First-principles data

Ce2Ni2In (P4/mbm) (on the lattice of La2Ni2In) was studied in PBE, where its average nearest-neighbor distance equals 2.853 Å and its mean Ce-site bond distance (CN = 6) equals 2.989 Å.

6H-zinc selenide (uniaxially strained by +3% along [1-100], zero transverse strain) was studied in PBEsol, where its average nearest-neighbor distance equals 2.455 Å, its minimum first-shell distance around Se equals 2.453 Å and its distance from selenium to the furthest atom in its first coordination sphere equals 2.476 Å.

hexagonal diamond tin (P6₃/mmc) was studied in PBEsol, where its average nearest-neighbor distance equals 2.825 Å, its cell parameter a equals 4.608 Å, its cell length c equals 7.574 Å and its mean Sn-site bond distance (CN = 4) equals 2.828 Å.

Within PBE, zinc-blende InP (F-43m) (+2% biaxial strain in the (001) plane, other dimensions held) is found to have an average nearest-neighbor distance of 2.615 Å, a minimum first-shell distance around P of 2.615 Å and a distance from phosphorus to the furthest atom in its first coordination sphere of 2.615 Å.